Formula	Symmetry	Case	Method	Remark	E_vac − E_VBM [eV]
(11-20)-oriented CdIn4As4S surface	#160	4.3 Å thick	GGA-PBE	-	5.19
Ga6Te3Se2S	-	two-dimensional crystal	HSE	doubtful	5.49
(11-20)-oriented ordered Mg0.5Zn0.5O surface	#156	9.8 Å thick	HSE	-	6.91
NaSbTe2	R-3m	(11-20) surface, 10.9 Å film	PBE0@PBE	-	5.07
(111)-oriented vacancy-ordered double perovskite cesium chlorostannate surface	-	17.9 Å thick	r²SCAN+rVV10	-	7.12
1T-SnSSe	-	two-dimensional crystal, 2 ML	PBE+D3(BJ)	doubtful	6.34
(11-20)-oriented SrLi4CTe surface	#160	6.4 Å thick	GGA-PBEsol	doubtful: the cells may differ in a second way, such as a distortion that only some of them made, so their differences needn't come from the stated change	2.97
ordered W0.5Mo0.5O3	#6	two-dimensional crystal, 2 ML	rev-vdW-DF2	doubtful	7.87
WMoSeTe3	#6	two-dimensional crystal, 1 ML	r²SCAN+rVV10	doubtful	5.18
(100)-oriented Ge5Si surface	#44	hydrogen-terminated film, 4.0 Å thick	DFT-LDA	-	4.64
(10-10)-oriented lithium hexafluorohafnate surface	#162	8.6 Å thick	HSE06@PBE	-	10.59
CdPbSeTe	P3m1	(11-20) surface, 9.2 Å film	optB88-vdW	-	5.01